First-principles data

Crystal	Case	Theory	Remark	Result
elemental silicon	Bi substitutional complexed with the Si self-interstitial (Bi(Si)–Si(i)), total magnetic moment 0 μB for q = +1 and 1 μB for q = 0, metastable configuration at q = 0	DFT (r2SCAN)	from an extrapolated curve; such barriers missed their lab check, and real ones can be far lower	classical barrier to electron trapping by the defect in charge state +1, from configuration-coordinate curves 0.01 eV; Marcus barrier for conduction-band electron capture by the +1 charge state 0.00 eV; classical h⁺ capture barrier (CCD curve crossing, q_initial = 0) 0.60 eV; ΔE_b for h⁺ capture (Marcus), initial charge state 0 0.70 eV
gallium mononitride	substitutional Zn impurity at the Ga site complexed with a vacancy on the Ga sublattice (Zn(Ga)–V(Ga)), total magnetic moment 2 μB for q = -2 and 1 μB for q = -3, metastable configuration at q = -3	HISS	the pair isn't bound at some charges; from an extrapolated curve; such barriers missed their lab check, and real ones can be far lower	classical h⁺ capture barrier (CCD curve crossing, q_initial = -3) 1.60 eV